Simulation summary

## Co7Ni2 in P-31m
MACE-MPA-0 (machine-learned potential) results
G_VRH: 108.8 GPa
VRH Young's modulus: 277.9 GPa
c11: 381.6 GPa
c12: 138.0 GPa
c13: 111.1 GPa
c33: 393.6 GPa

## Mn2Fe3Pt3 intermetallic in R-3m, No. 166
PET-OMat-S (machine-learned potential) results
remark: not the ground state
G_VRH: 61.05 GPa
VRH Young's modulus: 161.5 GPa
c11: 253.2 GPa
c12: 101.1 GPa
c13: 86.78 GPa
c33: 313.6 GPa